Compound	Space group	System	Method	Remark	Result
Hf interstitial in a-W4N	-	relaxed from the largest voids, site-averaged	DFT-r2SCAN	not checked against measurements; a learned potential made the glass; the glass settled further at some sites	formation energy in the Hf-rich limit (bulk Hf reference) -0.14 eV
zero-bias MIM junction of FE Hf0.5Zr0.5O2(111) (Pca2_1) with Ru(0001) on both sides	-	6 cation planes thick, ordered alloy, hcp Ru strained to fit the film, abrupt single-domain model, polarization counted from cubic fluorite, with Hf in place of all the outermost cations at its top interface, polarized toward the top interface, at the interface that the polarization points away from	r2SCAN+rVV10	not checked against measurements	density of atomic contacts across the interface between film-side Hf and electrode-side Ru 15.5 per nm²; shortest Hf(film)–Ru(electrode) distance 3.00 angstrom; mean interfacial bond length between film Hf and electrode Ru 3.43 angstrom
baddeleyite (zirconium dioxide)	-	tantalum–vacancy complex (Ta_Zr–V_O), charge 0, spin 1/2, on the O site with 4 Zr at a mean 2.21 Å, about C1 symmetry, nucleus: Zr with 6 O at 2.04 to 2.31 Å, 3.32 Å from the atom with the most spin	PBEsol on HSE06 geometries	not checked against measurements	quadrupolar coupling constant of ⁹¹Zr -26.3 MHz
α-cristobalite SiO2(101) with 4.9 single silanols per nm²	-	reaction O-SiH2I* + OH → O-SiHI* + H2O (hydrogen abstraction by a radical; following O-H* + SiH2I2 → O-SiH2I* + HI; the grafted Si is bonded to one O of the surface), 1.63 nm² cell	transition-state theory on HSE06-D3(BJ)//r2SCAN+rVV10 with a CCSD(T) cluster correction	not checked against measurements; a lower path may exist; depends by tenths of an eV on whether the radical is hydrogen-bonded; depends on whether the radical takes a hydrogen bond; the saddle may be that of another motion	log10 of the barrier-crossing rate in s⁻¹ per vacant site from the gas phase at 200 °C and 1 Torr 4.9; log10 of the barrier-crossing rate in s⁻¹ per vacant site from the gas phase at 300 °C and 1 Torr 4.8; log10 of the barrier-crossing rate in s⁻¹ per vacant site from the gas phase at 400 °C and 1 Torr 4.7; base-10 logarithm of the forward reaction rate constant (s⁻¹) from the adsorbed complex at 100 °C 11.0; base-10 logarithm of the forward reaction rate constant (s⁻¹) from the adsorbed complex at 200 °C 11.5; base-10 logarithm of the forward reaction rate constant (s⁻¹) from the adsorbed complex at 300 °C 11.8
rutile SnO2	P42/mnm	Zr migration by the interstitial mechanism, path: the lowest for long-range travel along one line, charge +4	DFT-HSE06	not checked against measurements	lowest eigenvalue of the saddle-point elastic dipole tensor relative to the orientation-averaged ground state (positive for lattice expansion) -7.9 eV; second-largest eigenvalue of the migration dipole tensor P_sad − ⟨P_gs⟩, ground state averaged over its orientations, positive sign for dilation 4.5 eV; maximum eigenvalue of the elastic dipole difference P_saddle − ⟨P_gs⟩, with ⟨ ⟩ the average over orientations (positive = expansive) 4.5 eV
AlN in the flat-layer P6_3/mmc-type hexagonal structure (planarity imposed), with Sr on 8.33% and Hf on 8.33% of cation sites	-	zero pressure, one Al40Sr4Hf4N48 SQS	r2SCAN+rVV10	not checked against measurements	energy difference from the wurtzite phase, E − E_wurtzite 262.5 meV per formula unit
reaction Ni(tmeda)Cl2(g) + 1/5 (CH3)3CNH2(g) → Ni(s) + 4/5 tmeda(g) + 7/10 C2H4(g) + 3/5 HCN(g) + 2 HCl(g)	-	tmeda: tetramethylethylenediamine	ωB97M(2) with measured sublimation enthalpies	the same calculation in ωB97M-V missed its lab check	Δ_rH(298 K) 3.02 eV
reaction Ir(C2H4)2(Cp)* → Ir(C2H4)2* + (Cp)* on Ir(211) precovered with 7.7 CO per nm²	-	slab area 1.82 × 10⁻¹⁴ cm² per cell	r2SCAN+rVV10//rev-vdW-DF2	the same calculation in rev-vdW-DF2 missed its lab check on clean surfaces' barriers; the barrier may be too high, as the path starts above the reactants' lowest state; the clean surface was searched harder than the layer; DFT didn't follow the whole path; it binds differently on the clean surface	transition-state energy relative to that on the clean surface, both referenced to the gas phase 5.56 eV
ruthenium aluminide (RuAl)	Pm-3m	zinc atoms randomly occupying ruthenium lattice sites, 11.8 defects per 100 lattice sites, i.e. 24% of the Ru sublattice	DFT-PBEsol	-	closest Zn···Zn contact 2.82 angstrom; closest Zn···Ru contact 2.71 angstrom; closest Zn···Al contact 2.51 angstrom; closest Ru···Ru contact 2.92 angstrom; closest Ru···Al contact 2.44 angstrom; closest Al···Al contact 2.70 angstrom
Si0.5Ge0.5(100)-(2×1), with one H on each dimer atom	-	etch step (*Ge)2(*SiH)Ge• + Cl2(g) → (*Ge)2(*SiH)GeCl + Cl(g) (the dangling bond taking Cl from Cl2), 1.22 nm² cell	HSE06-D3(BJ)//r2SCAN+rVV10 with a ωB97M-V cluster correction	not checked against measurements; one random arrangement of the alloy; other bonds change too	E_des of the gaseous product 1.60 eV
molybdenite (molybdenum disulphide)	P63/mmc	rhenium–hydrogen complex (Re_Mo–H_i), 2H polytype, at the measured lattice, charge 0, atom: S with 1 H at 1.39 Å, 2 Mo at 2.45 Å and 1 Re at 2.87 Å, 1.4 Å from the defect	PBEsol ΔSCF on r2SCAN geometries	such values missed their lab check, which had only other elements	S 2p binding energy shift with respect to the pristine bulk 0.31 eV
the aqueous cleavage of the Si-Br bond of Si(SiH3)3-Br (a cluster model of silicon after a halogen's etch) by HF	-	3 further explicit waters, etchant at 1 mol/L, associative path	LC-ωPBE-D3(BJ)/SMD//B3LYP-D4	this method missed its lab check	overall free-energy barrier ΔG‡ (25 °C, largest climb from the reactants or any earlier minimum) 32.1 kJ/mol; log10 k (Eyring, per bond, k in s⁻¹, 25 °C, 1 M etchant) 7.2
the reaction Mo((CH3)3CN)2Cl2* → Mo((CH3)3CN)2Cl* + Cl* on Mo(110) precovered with 9.1 NH per nm²	-	1.75 nm² cell	optB88-vdW//rev-vdW-DF2	the same calculation in rev-vdW-DF2 missed its lab check on clean surfaces' barriers; the layer rearranges into a higher form than its reference, and a lower one may exist; the layer has a lower arrangement that the search missed; the barrier may be far too high, as the path may not begin at the reactant's lowest pose; no saddle was found on the path	maximum energy along the proposed reaction path, relative to the adsorbed reactant 0.31 eV
RhAl	Pm-3m	K on Rh's site, rich limits set by the pure elements or spontaneous vacancies, ignoring other compounds	RPBE on r2SCAN geometries	not checked against measurements; may not be converged with the cell's size	solution energy of K under Rh-rich conditions, relative to bulk K 6.78 eV; solution energy of K under Al-rich conditions, relative to bulk K 5.20 eV
amorphous Ga-Zn oxide (Ga:Zn = 5:1)	-	O atom (bonded to 3 Ga at 1.86 to 1.98 Å), defect-free, quenched sample 3	r2SCAN with semicore states	such values missed their lab check; a learned potential made the glass; the sign means little, as η is near 1	¹⁷O quadrupole coupling constant (C_Q) -5.06 MHz
polar orthorhombic (Pca21) ZrO2 with Sn on 6.25% of the cation sites	-	(001) film at +2% biaxial strain, one quasi-random Zr30Sn2O64 cell, uniform polarization reversal through the tetragonal structure	DFT-PBEsol	not checked against measurements; the tetragonal structure is no minimum here, so the path may pass by others	energy difference between the reversed and initial states at fixed dopant positions 1.8 meV per formula unit; ferroelectric polarization P_s along c, half of the total reversal 2P_s 42.9 μC/cm²